## perovskite compound CaHfO3, (111) film at -2% biaxial strain, space group P21/c, pseudocubic axes a ≤ b ≤ c
DFT-PBEsol results
remark: the same calculation in r2SCAN+rVV10 missed its lab check; r2SCAN+rVV10 missed a lab check of how strain shifts anatase's soft mode
soft-mode frequency along a: 87 cm-1
soft-mode frequency along b: 187 cm-1
soft-mode frequency along c: 187 cm-1
soft-mode share of the ionic permittivity along a: 0.24
soft-mode share of the ionic permittivity along b: 0.10
soft-mode share of the ionic permittivity along c: 0.10

## TiO2:Pb,H (rutile, 1 Pb_Ti + 2 H_i in 8 f.u.), lowest arrangement found, stress-free, space group Cm, the ideal rutile cell's axes a ≤ b
DFT-PBEsol results
remark: the same calculation in r2SCAN+rVV10 missed its lab check; undoped rutile TiO2 comes out much too soft
soft-mode frequency along a: 50 cm-1
soft-mode frequency along b: 221 cm-1
soft-mode frequency along c: 154 cm-1
soft-mode share of the ionic permittivity along a: 0.11
soft-mode share of the ionic permittivity along b: 0.40
soft-mode share of the ionic permittivity along c: 0.12